When Rh2AuIn in P4/mmm is calculated with r2SCAN, the magnitude of the spin contribution to the rhodium magnetic moment in the presence of SOC is 0.33 μ_B and the spin contribution to the total magnetic moment with SOC is 0.67 μB per formula unit.
We ran r2SCAN on Y4Ir3Cu in P4/mmm and found that its CIE L* is 72, its CIELAB red-green coordinate a* is 9, its CIELAB b* is 7 and its chroma in the CIE L*a*b* colour space is 11.
We ran r²SCAN+U on CaNpZrO6 in P-31c and found that its number of electrons in occupied 2p states per O atom is 4.7 and its oxygen 2p band centre (filled states only, valence band top at zero) is -2.14 eV.
We ran r²SCAN+rVV10 on C7H6FNO4 in C2/c and found that its electron effective mass is 4.10 m0.
We ran r2SCAN on Ca3Au8Sn in R3m and found that its interband ε2 at 3 eV is 8.9 and its interband ε2 at 5 eV is 5.1.
When MgMoNi6 in P4/mmm is calculated with r2SCAN, the σ_abs/V for a small spherical nanoparticle in water at λ = 400–700 nm is 9.3 μm²/μm³ and the σ_abs/V for a small spherical nanoparticle in water at λ = 700–1350 nm is 2.3 μm²/μm³.
We ran r²SCAN+rVV10 on Li(NH3)2Br in C2/c and found that its E_f is -0.66 eV per atom.
When CaGeO3 in P-1 is calculated with r²SCAN with spin–orbit coupling, the valence-band spin splitting is 0.00 meV, the linear-in-k valence-band spin-splitting parameter is 0.00 eV Å, the magnitude of the conduction-band spin splitting is 0.00 meV and the linear spin-splitting coefficient of the conduction band is 0.00 eV Å.